PBE gives Hf3Si3N8 (space group P-6, #174) (on the lattice of Ge3Si3N8) a calculated Eg^dir of 1.277 eV.

GLLB-SC predicts that Ga3P2As (space group P3m1) (+4.5% shear strain between [11-20] and [0001]) has a calculated Eg^dir of 1.969 eV.

HSE06@PBE predicts that Ga3PAs2 (space group Cm, #8) (+1.2% uniaxial strain along [001]) has a calculated Eg^dir of 1.236 eV.

PBE0@PBE predicts that GeSnO3 (space group Amm2, #38) has a calculated Eg^dir of 4.298 eV.